Crystal  Symmetry  System  Method  Remark  Result
Ba₂GaTaO₆  P4/mmm, No. 123  -  r2SCAN meta-GGA  -  mean atomic volume 13.3 Å³ per atom
HgCdSeTe  R3m, No. 160  -  DFT (PBE)  -  enthalpy of formation -0.33 eV atom⁻¹
VAlO₃  R32, No. 155  +1.5% biaxial strain in the (0001) plane  AM05  -  total magnetic moment per atom 0.40 μB/atom
W₂S₃Se  P3m1, No. 156  -  r²SCAN+rVV10  -  enthalpy of formation -0.87 eV atom⁻¹
TaNbNi₆  Pmm2, No. 25  -  SevenNet-l3i5 (machine-learned potential)  -  bulk modulus B0 206 GPa
PtAsF  -  nanosheet, +3% uniaxial strain in its plane, at right angles to a shortest lattice vector, other dimensions held  HSE06 hybrid DFT  -  calculated minimum direct energy gap 3.009 eV
Co2NiPt2CuAl6  Pmm2  -  DFT (PBE)  doubtful: it includes the strain energy of another functional's geometry  enthalpy of formation -0.63 eV atom⁻¹
WVSe2Te2  -  sheet, +3% uniaxial strain along a shortest lattice vector  DFT (PBEsol)  -  unit cell dimension a 3.334 angstrom; lattice parameter b 6.062 angstrom; mean nearest-neighbour distance 2.570 angstrom; z_max − z_min of the atomic positions 3.865 angstrom; minimum first-shell coordination distance d_min of W 2.497 angstrom; in-plane transverse strain -0.567 %